Computed values

Task: estimate the MACE-MPA-0 (machine-learned potential) result for Na3Li2InO4 (space group C2).
Answer: highest zone-centre vibration of the computed cell 512.7 cm⁻¹

Task: estimate the r2SCAN result for Cu2CdSnS2Te2 (space group Fmm2).
Answer: density 5.523 g/cm³, mean distance to the nearest neighbour 2.451 Å, lattice constant a 8.354 Å, lattice constant b 8.376 Å, lattice constant c 11.65 Å and mean distance from S to its 4 nearest neighbours 2.441 Å